r2SCAN+rVV10 predicts that C2H4 on GaN(0001) terminated by a 3:1 mix of OH and H2O on the top Ga atoms (molecularly adsorbed at 0.95 per nm²) (remark: the slab has an unscreened polarization field; the surface is metastable, as it has a lower form) has an E_def,surf of 0.03 eV, a distortion energy of the adsorbate, E_dist,ads of 0.00 eV, an interaction energy between the distorted adsorbate and distorted surface of -0.32 eV, a dispersion component of the adsorption energy from the nonlocal correlation functional of -0.14 eV, a ΔZPE of adsorption of 0.03 eV and a highest harmonic wavenumber of the adsorbate of 3225 1/cm. DFT-r2SCAN predicts that O at an interstitial site paired with a substitutional N impurity in alpha-germanium (at the measured lattice, charge -1, C1 symmetry, atom: the defect's O, with 2 Ge as neighbours) has an Einstein wavenumber ν̃_E in the stiffest direction with the remaining atoms held fixed of 793 1/cm, an Einstein wavenumber along the intermediate principal axis (all other atoms fixed) of 350 1/cm and a lowest principal Einstein frequency of the atom with the rest of the lattice held fixed of 132 1/cm. DFT-r2SCAN gives tetragonal elemental tin in No. 141 (β-Sn structure, shear on the (110) plane in the [001] direction, all other stress components relaxed) a length of the most stretched Sn–Sn bond at 0% shear strain of 3.050 Å, a length of the most stretched Sn–Sn bond at 1.4% shear strain of 3.054 Å, a length of the most stretched Sn–Sn bond at 3.5% shear strain of 3.059 Å and a length of the most stretched Sn–Sn bond at 7% shear strain of 3.071 Å. HSE06 on r2SCAN geometries predicts that an In atom (bonded to 6 O at 2.09 to 2.43 Å) in a-In–Ga–Zn–O with cation ratio In:Ga:Zn = 3:2:1 (undefected host, quenched structure no. 5) (remark: such values missed their lab check, which had only other elements; a learned potential made the glass) has a quadrupole coupling constant C_Q of ¹¹⁵In of 219 MHz. HSE06 on r2SCAN geometries gives a Ga atom (bonded to 4 O at 1.78 to 1.91 Å) in amorphous indium-gallium oxide (1:2 In:Ga) (undefected host, quenched structure no. 8) (remark: such values missed their lab check; a learned potential made the glass) a C_Q(⁷¹Ga) of 18.5 MHz. rev-vdW-DF2 gives Al(acac)(CH3) adsorbed on Al-terminated NiAl(100) (acac: acetylacetonate) a net atoms-in-molecules (AIM) charge of the adsorbate of -2.37 e, a work function shift on adsorption at 1 adsorbate per 1.0 nm² of -0.28 eV and a highest harmonic vibrational frequency of the adsorbate of 3030 1/cm. rev-vdW-DF2 + harmonic transition-state theory predicts that F diffusion toward the bulk at the N-terminated (10-11) face of ε-phase TaN (1.2 F/nm², most stable surface site → most stable subsurface site within the top 2.15 Å) (remark: not checked against measurements; rough, as the saddle is mainly a motion of other atoms; the saddle leads to a state with a displaced host atom) has a log₁₀[k(200 °C)/s⁻¹] of -40.1, a log₁₀[k(300 °C)/s⁻¹] of -31.0 and a log₁₀[k(400 °C)/s⁻¹] of -24.6. r2SCAN ΔSCF on r2SCAN+rVV10 geometries gives an N atom (in a molecule with no bond to the surface; bonded to 2 C and Si) of intact adsorbed SiH3(NiPr2) on clean (111) surface of rhodium (adsorbate coverage of 1.01 per nm²) (remark: its lab check passed, but had no case like this; at best metastable, as a reacted form is lower; the hole is probably overscreened in this small cell) a N 1s core-level binding energy (CLBE, Fermi-level reference, aligned to one measured peak) of 397.91 eV. DD-r2SCAN gives a Ta-for-Ge substitution in tetragonal germanium oxide (spin state with total moment 0 μB for defect charge +1 and 1 μB for defect charge 0) a charge-state transition level (0/+) referenced to the VBM of 4.18 eV and a charge-state transition level (0/+) under the CBM of 0.82 eV. r2SCAN + T-matrix and Boltzmann transport gives interstitial Zn in AlSb in F-43m (neutral, 1e20 defects/cm³) (remark: this method missed its lab check) a phonon thermal conductivity at 300 K with mean free paths limited to 20 nm by boundary scattering of 4.62 W/(m·K), a phonon thermal conductivity at 300 K with mean free paths limited to 100 nm by boundary scattering of 9.60 W/(m·K) and a phonon thermal conductivity at 300 K with mean free paths limited to 1000 nm by boundary scattering of 16.8 W/(m·K). harmonic transition-state theory on optB88-vdW//rev-vdW-DF2 gives Si3H8* → SiH3SiHSiH3* + H* on the Ni-terminated (100) surface of δ-Ni2Si (b < a < c setting) with 2.9 PF3/nm² preadsorbed (A = 1.05 nm²) (remark: the same calculation in rev-vdW-DF2 missed its lab check on clean surfaces' barriers; the layer rearranges into a higher form than its reference, and a lower one may exist) a common logarithm of the reaction probability per surface collision from the gas phase at 300 °C, layer blocking not included of 0.0. ωB97X-D3(BJ) gives the gas-phase abstraction Pt(MeCp)(CH3)3 + O → Pt(cyclo[C(CH2)CHCHCHCH])(CH3)3 + OH a length of the reacting C–H bond in the first reactant of 1.10 Å, a C–H Mayer bond order in the first reactant (reacting bond) of 0.95, a Pt partial charge in the first reactant (Hirshfeld scheme) of 0.49 e and a C Hirshfeld charge (reaction site, first reactant) of -0.11 e. r2SCAN+rVV10 gives GaAs(110) slab, initially bare, with F surface coverage of 11.8 atoms per square nanometre (cell area 1.35 nm²) (remark: a rebuilt layer, which a real surface needn't reach; from a provisional projection) an initial mean ICOHP of intact Ga–As backbonds, surface Ga later bonded to 1 added F of -4.89 eV and an ICOHP_avg,after of retained Ga–As back bonds for surface Ga coordinated by 1 added F of -5.08 eV. HSE06 on r2SCAN+rVV10 geometries gives (Ca, Ta)-codoped t-Hf0.5Zr0.5O2 (P42/nmc) with dopants on 6.25% and 12.5% of cation sites, respectively (no applied stress, one SQS realization with cell contents Hf13Zr13Ta4Ca2O64) (remark: not checked against measurements; the tetragonal cell is distorted, and is tetragonal only on average) a shift of the highest occupied level from its position in the polar Pca2_1 phase, using anion alignment of -0.18 eV and a ΔEC relative to the polar Pca21 phase (aligned at the anions) of 0.26 eV. DFT-r2SCAN gives In2O3 (Ia-3) doped on O sites at an atomic ratio Se/(Se + O) = 4.17% (1.9×10²¹ cm⁻³) (periodic array of neutral dopants, at the undoped r2SCAN lattice, site symmetry 1) (remark: not checked against measurements) a mean Se nearest-neighbour bond length of 2.488 Å, a d_min(Se–NN) of 2.407 Å, a maximum nearest-neighbor (NN) distance d_max of Se of 2.569 Å, a displacement of the Se atom from its ideal lattice site of 0.27 Å and an average bond length of the replaced host atom before doping of 2.188 Å. r2SCAN+rVV10 predicts that a C atom (bonded to 2 H, C and Zn, and to Zr of the surface) of intact adsorbed ZnEt2 on hydroxylated monoclinic ZrO2(-111) surface (4.5 bridging OH/nm²) (adsorbate coverage of 0.75 per nm²) (remark: a bond of the surface opens) has a r(C-H) of 1.10 Å, a C-C bond distance of 1.53 Å, a r(C-Zn) of 2.06 Å, a bond length between adsorbate C and surface Zr of 2.70 Å and a height relative to the topmost heavy atom of the surface before adsorption of 1.4 Å. PBE0-D3(BJ)//ωB97X-D3(BJ) gives the gas-phase dissociative ionization e⁻ + SiF3(iPr-amd) → SiF2(iPr-amd) + F⁺ + 2 e⁻ (iPr-amd: N,N'-diisopropylacetamidinato) (remark: not checked against measurements) a 0 K thermochemical threshold energy of 24.08 eV. harmonic transition-state theory on RPBE//rev-vdW-DF2 predicts that the reaction SiCl3I* → SiCl3* + I* on Si/Ti-terminated C54-TiSi2(131) (axes a < b < c) (remark: an adsorbate has partly split; it probably has a faster way to split) has a log10(kf/s⁻¹) at 200 °C of 11.3, a log10(kf/s⁻¹) at 300 °C of 11.5 and a log10(kf/s⁻¹) at 400 °C of 11.6. PBE0-D3(BJ)//ωB97X-D3(BJ) predicts that gas-phase dissociative attachment (e + Cr(CO)4(NH3) → NH3 + Cr(CO)4⁻) (remark: not checked against measurements) has a 0 K thermochemical threshold energy of -0.44 eV. DFT-r2SCAN predicts that a Ga atom (bonded to 4 O; 3.66 Å from the defect) at an O vacancy (charge 0; the missing O was bonded to 2 Ga and 1 Zn; nearest metals Ga at 1.4 Å, Ga at 1.5 Å, Zn at 2.1 Å, Zn at 3.1 Å and Ga at 3.1 Å) in amorphous gallium-zinc oxide (2:1 Ga:Zn) (remark: not checked against measurements; a learned potential made the glass; with the core hole its sign may differ) has an initial-state ΔBE(Ga 1s) vs. the Ga mean in the defect-free film of 0.17 eV and a Ga 1s binding energy shift in the initial-state approximation, relative to the same atom without the defect of -0.04 eV. optB88-vdW//rev-vdW-DF2 predicts that the reaction Co(CH2CHCH2)(CO)3* → Co(CO)3* + CH2CHCH2* on Co/Si-terminated CoSi(100) precovered with 5.1 I per nm² (1.56 nm² cell) (remark: the same calculation in rev-vdW-DF2 missed its lab check on clean surfaces' barriers; any barrier to entering the layer is left out) has a transition-state energy referenced to the vapor-phase reactant of 0.20 eV. optB88-vdW//rev-vdW-DF2 gives Ni(CH3N(CH2)CH2CH2N(CH3)CH3)Cl2(ad) → NiCl2(ad) + CH3N(CH2)CH2CH2N(CH3)CH3(ad) on Ni2Al3(10-11) (Al-terminated) (remark: this method puts whole depositions too far uphill) an energy of reaction with all species adsorbed separately of -0.40 eV. DFT-r2SCAN predicts that V_Si near the interface of SiO2 on the 4H polytype of SiC, (1-100) face (in 4H-SiC, 5.6 Å from interface 2, site coordinated by 4 C) (remark: one site in one model; shallow levels aren't counted; the defect moves or rebonds away from this site) has an equilibrium charge state for EF = E_VBM of 4H-SiC of 2 e and a q at EF = E_CBM (4H-SiC) of -3 e. DFT-r2SCAN gives wurtzite ZnO with Y on 12.5% of the cation sites and compensating vacancies on 6.25% of the cation sites (stress-free, one quasi-random Zn39Y6O48 cell, uniform polarization reversal through the layered hexagonal structure) (remark: the same calculation in r2SCAN+rVV10 missed its lab check; includes an atom's hop to another site; real films switch at far lower fields) a forward intrinsic coercive field (maximum-slope estimate from the switching path) of 16.6 MV/cm and a homogeneous-switching coercive field from the path's steepest slope, backward of 13.7 MV/cm. DFT-PBEsol predicts that a lone Ni atom adsorbed on Ru(0001) with both in-plane lattice constants expanded by 3% (remark: the same calculation in r2SCAN+rVV10 missed its lab check on metal adatoms) has an Eb of the adatom relative to the free atom (negative = bound) of -4.905 eV. RPBE//rev-vdW-DF2 gives the reaction CN* → C* + N* on Si/Ti-terminated Ti5Si3(0001) (remark: not checked against measurements; the program warned about an electronic state; an adsorbed atom has sunk below the surface) an energy of reaction with all species adsorbed separately of -4.55 eV. PBEsol at r2SCAN's lattice predicts that the O self-interstitial paired with a Hf-for-La substitution in hexagonal lanthanum(III) oxide in No. 164 (charge -1, C3 but nearly C3v symmetry, local vibrational mode: the 2nd highest of 4, mostly of atoms other than the defect's O) (remark: its lab check passed, but had no case like this; the structure may be metastable in r2SCAN) has an ω_harm of 609 1/cm. harmonic transition-state theory on RPBE//rev-vdW-DF2 predicts that the reaction N2H4* → 2 NH2* on Mo(110) precovered with 6.2 I per nm² (1.12 nm² cell) (remark: only an estimate, as no saddle converged) has a log10(kf/s⁻¹) at 200 °C of 6.3, a log10(kf/s⁻¹) at 300 °C of 7.6, a log10(kf/s⁻¹) at 400 °C of 8.5 and a log10 of the reverse rate coefficient in s⁻¹ per surface site at 300 °C, for unit coverages of the reacting species of -13.8. DLPNO-CCSD(T)/CBS//B3LYP-D4 plus ωB97M-V/SMD solvation predicts that the cleavage of the Si-N bond in Si(NH2)3-NH2 (a Si3N4 model cluster) by aqueous F⁻ (without additional explicit water molecules, etchant 1 mol L⁻¹, associative route) (remark: this method missed its lab check; with so few waters the barrier may be far off; ωB97M-V's Si-N barriers are far below those from measured etch rates) has a Δ‡G at 25 °C (greatest increase from the reactants or any preceding local minimum) of 95.9 kJ mol⁻¹ and a per-bond log10 TST rate (rate in s⁻¹) for 1 M etchant at T = 25 °C of -4.0. r2SCAN+rVV10//rev-vdW-DF2 predicts that the reaction Ru(acac)2(CO)2* → Ru(acac)2(CO)* + CO* on Al-terminated RuAl(100) precovered with 14.9 Al per nm² (1.61 nm² cell, acac: acetylacetonate) (remark: the same calculation in rev-vdW-DF2 missed its lab check on clean surfaces' barriers; the layer is metastable) has a transition-state energy referenced to the vapor-phase reactant of -0.60 eV. a mean-field microkinetic model on rev-vdW-DF2 (worse than guessing on published processes) predicts that thermal ALD of CuAl on Al/Cu-terminated η2-CuAl(001) (axes b < c < a) from Cu(dmap)2, then AlCl3, then H2 (doses: 10 Pa for 2 s then 100 Pa for 10 s then 100 Pa for 10 s, with 5 s purges, dmap: 1-dimethylamino-2-propoxide) (remark: this model missed its lab check; growth from the precursor alone may be false; the precursor already loosens a ligand as it lands; the model has no sink for the precursor's carbon, so any that stays limits growth; saturation is unsure, as dense layers rebuild the surface; unlimited, CVD-like growth from an endless supply of gas, off the film's composition, with solid C favoured; not yet steady) has a net per-cycle Al growth at 200 °C of 0.00 atoms/nm² and a net per-cycle Cu growth at 200 °C of 0.73 atoms/nm². DFT-r2SCAN gives cubic niobium(III) nitride in No. 225 ((111) equi-biaxial tensile straining with free Poisson relaxation perpendicular to the plane) (remark: in r2SCAN the structure is unstable, or nearly so, even before it's strained) a d(Nb–N) of the most stretched bond at biaxial strain ε = 10% of 2.286 Å, a d(Nb–N) of the most stretched bond at biaxial strain ε = 12% of 2.301 Å, a d(Nb–N) of the most stretched bond at biaxial strain ε = 12.9% of 2.306 Å, a d(Nb–N) of the most stretched bond at biaxial strain ε = 14% of 2.312 Å and a d(Nb–N) of the most stretched bond at biaxial strain ε = 16% of 2.303 Å.